Simulation summary

| Compound | Space group | Theory | Result | experimental value |
|---|---|---|---|---|
| MgPo (magnesium polonide) | P6_3mc | r2SCAN with spin-orbit coupling | r2SCAN Rashba coefficient αR at the CBM 0.13 eV Å; fraction of the CBM spin texture along a single axis (r2SCAN) 50 %; r²SCAN-calculated overall uniaxial share of spin polarisation at the conduction band edge 50 %; r2SCAN VBM valley splitting 0.000 meV | - |
| beta-magnesium arsenide | - | a calculation of effective masses (r2SCAN on HSE06's structure, without spin-orbit coupling) | average hole effective mass 0.32 mₑ; electron effective mass for density of states calculations 0.72 mₑ; smallest principal value of the conduction-band effective mass tensor 0.25 mₑ; heaviest principal electron mass 0.34 mₑ; interband spacing to the next-higher band at the electron band edge 3.73 eV; hole density-of-states effective mass 0.60 mₑ | - |
| β-PbO2 | P42/mnm | r²SCAN | formation energy from the elements -0.96 eV per atom | formation enthalpy -65 kcal/mol (291 K) |
| Na2O | Fm-3m | HSE06 | computed smallest direct gap 3.54 eV | - |